Calculated properties

compound	space group	system	method	remark	result
dissociative electron attachment to gas-phase PdCl₂ yielding Cl⁻ and PdCl	-	-	r2SCAN-D4//ωB97X-D3(BJ)	not checked against measurements	thermochemical threshold energy at 0 K -0.84 eV
gas-phase reaction AlMe2(tBu) → AlHMe2 + Me2C=CH2	-	-	PBE0-D3(BJ)	-	magnitude of the transition state's imaginary frequency 756 cm-1; C-H distance in the transition state (breaking bond) 1.664 Å; Al-C distance in the transition state (breaking bond) 2.156 Å; Al-H distance in the transition state (forming bond) 1.678 Å
polar o-phase (Pca21) HfO₂ containing uncompensated O vacancies at a site concentration of 1.56%	-	stress-free Hf₃₂O₆₃ cell, monodomain, 1 = long axis, 3 = polarization direction with fluorite as the nonpolar reference	r²SCAN	not checked against measurements	piezoelectric constant d33 -2.0 pm/V; piezoelectric constant d31 -3.2 pm/V; piezoelectric constant d32 -1.7 pm/V; piezoelectric constant d15 -2.9 pm/V; piezoelectric constant d24 6.5 pm/V; piezoelectric constant d33,f of a clamped film (along c) -3.48 pm/V
Na single atom + V_Se(top) in free-standing 1H-MoSe₂ monolayer	-	adatom arriving from the upper side, at its relaxed position, 80-atom periodic layer	r2SCAN+rVV10	-	highest filled level relative to the vacuum (on the atom's side) -4.64 eV; lowest empty level relative to the vacuum (on the atom's side) -4.03 eV
NH₂/NH-terminated β-Si₃N₄(0001) with 6.0 NH₂ nm⁻² and 6.0 NH nm⁻²	-	surface N atom (bonded to H and Si, and to Si of the adsorbate; donating an H bond to N; level with the adsorbate-free surface's top heavy atom) beside the adsorbed product of the step N-H* + SiH2(NEt2)2 → N-SiH2(NEt2)* + HNEt2, at a coverage of 0.67/nm²	r2SCAN ΔSCF on r2SCAN+rVV10 geometries	its lab check passed, but had no case like this; the product may have lower forms	core-level N 1s binding energy (from the vacuum level of the adsorbate-free surface, calibrated to one measured line) 401.42 eV; core-level N 1s binding-energy shift (relative to the substrate's own line) 1.00 eV; initial-state part of the N 1s shift (relative to the substrate's own line) 0.57 eV; final-state (screening) part of the N 1s shift (relative to the substrate's own line) 0.43 eV
Si vacancy near the interface of SiO2 on Si(001) under 1.5% biaxial compression	-	2.1 Å into the Si from interface 1, Si coordination 4	HSE	one site in one model; shallow levels aren't counted	stable charge with the Fermi level at the VBM of Si 1 e; stable charge with the Fermi level at the CBM of Si -2 e
amorphous phase of In-Ga-Zn-O with 1:1:2 cation stoichiometry	-	H on metal at interstitial H (charge -1)	r²SCAN	such values missed their lab check, which had only other elements; a learned potential made the glass; some sites include a lasting rearrangement of the glass; most sites probably have a lower form	size of the quadrupole coupling C_Q of ²H (mean over 21 sites) 0.062 MHz; size of the quadrupole coupling C_Q of ²H (lowest of 21 sites) 0.032 MHz; size of the quadrupole coupling C_Q of ²H (highest of 21 sites) 0.108 MHz; scatter (1σ) of the size of the quadrupole coupling C_Q of ²H (over 21 sites) 0.021 MHz; size of the quadrupole coupling C_Q of ²H (mean over the 4 sites where it's bonded to 1 Ga and 1 Zn) 0.072 MHz; size of the quadrupole coupling C_Q of ²H (mean over the 8 sites where it's bonded to 1 In and 1 Zn) 0.061 MHz
O* on hcp Ru(112̄0), one adsorbate per cell	-	A = 80 Å² per surface cell	r²SCAN	not checked against measurements	fraction of reflected electrons that keep their in-plane wavevector 0.68; fraction of electrons reflected into another band 0.48
polar orthorhombic ZrO₂ (space group 29) with cation-site Ca at 3.12% and compensating O vacancies on 1.56% of the O sublattice	-	(001) layer strained biaxially by +2%, random alloy modelled by a single Zr₃₁CaO₆₃ SQS, no domain walls, long axis as 1 and polarization direction as 3, fluorite taken as the nonpolar reference	LDA	not checked against measurements	elastic constant C11 305 GPa; elastic constant C22 358 GPa; elastic constant C33 335 GPa; elastic constant C23 113 GPa; elastic constant C13 99 GPa; elastic constant C12 106 GPa
monoclinic HfO₂	P2₁/c	substitutional N on the O site (N_O), charge +2, spin 1/2, on the O site with 3 Hf at a mean 2.08 Å, about C1 symmetry, nucleus: O with 1 N at 1.39 Å and 3 Hf at 2.26 to 2.28 Å, 1.39 Å from the atom with the most spin	DD-PBE0 on HSE06 geometries	-	isotropic ¹⁷O hyperfine coupling a -12.1 MHz; axial ¹⁷O hyperfine coupling b (A∥ = a + 2b) -21.6 MHz; quadrupole coupling eQVzz/h of ¹⁷O -11.7 MHz; net spin on the atom (in its Voronoi cell) 0.115 electrons
tetragonal (P42/nmc) Hf0.5Zr0.5O2 with Sr on 3.12% of the cation sites and compensating vacancies on 1.56% of the O sites	-	clamped to the polar phase's (111) plane at +1% biaxial strain, in its own lowest orientation, one quasi-random Zr16Hf15SrO63 cell	r2SCAN+rVV10	the tetragonal cell is distorted, and is tetragonal only on average	density 8.052 g/cm³; effective polar phonon frequency 203 cm-1
B4 ZnO with 2.08% Se occupancy of the anion site	-	no external stress, supercell composition Zn₄₈O₄₇Se, one polar domain	LDA	the same calculation in r2SCAN+rVV10 missed its lab check	piezoelectric constant d33 11.6 pm/V; piezoelectric constant d31 -5.9 pm/V; piezoelectric constant d15 -13.9 pm/V; piezoelectric constant d33,f of a clamped film (along c) 5.57 pm/V
Si₂Cl₆ adsorbed on the clean Si-Co-Si-terminated CoSi₂(111) surface	-	undissociated, 0.91 molecules/nm²	r2SCAN+rVV10	at best metastable, as a reacted form is lower in r2SCAN+rVV10	shortest nonbonded distance from adsorbate Cl to surface Si 3.65 Å; largest change in Si-Si bond length on adsorption 0.027 Å; largest change in Si-Cl bond length on adsorption 0.003 Å
amorphous Ta₂O₅ with 4.7 OH per 100 Å² of surface	-	reaction O-H* + Hf(NMe2)4 → O-Hf(NMe2)3* + HNMe2 (Hf(NMe2)4 = tetrakis(dimethylamido)hafnium) at a full inhibitor layer of aniline (bound by aniline + OH* → C6H6N* + H2O; 3.9 per nm²), less one molecule per cell,, 1.27 nm² supercell	r2SCAN+rVV10	not checked against measurements; from a constrained structure, not a true saddle; one patch of a glass that a learned potential made; the slab has a lower form; the top may be a constrained point on the way into the layer	transition-state energy (relative to the separated reactants) -0.75 eV
hydroxylated monoclinic ZrO2(-111), with 4.5 bridging OH per nm²	-	reaction O-H* + HfCp(OMe)3 → O-Hf(C5H5)(OMe)2* + MeOH (HfCp(OMe)3 = (cyclopentadienyl)trimethoxohafnium), 1.33 nm² cell	r2SCAN+rVV10	-	H-O distance at the transition state (a bond that the reaction forms) 1.42 Å; Hf-O distance at the transition state (a bond that the reaction forms) 2.05 Å; O-H distance at the transition state (a bond that the reaction breaks) 1.06 Å; lower bound on the transition state's imaginary frequency 102 cm-1
amorphous In-Ga-Zn oxide (In:Ga:Zn = 3:2:1)	-	O atom (of a hydroxyl; neighbours Ga at 2.02 Å (which has 5 O), Zn at 2.19 Å (5 O), In at 2.34 Å (4 O); H at 0.973 Å; 0.97 Å from the defect) at interstitial H (charge -1; as a hydroxyl; nearest metals Zn at 2.6 Å, Ga at 2.6 Å, In at 2.8 Å, Ga at 2.9 Å and Zn at 3.3 Å)	LAK ΔSCF on r2SCAN geometries	a learned potential made the glass; metals trap two of the electrons, and in HSE06 such forms are almost never as stable as charge +1; includes a lasting rearrangement of the glass; without the cell's charged background, about 0.2 eV higher per unit of positive charge	core-level O 1s binding-energy shift (relative to its element's mean in the defect-free film) 1.14 eV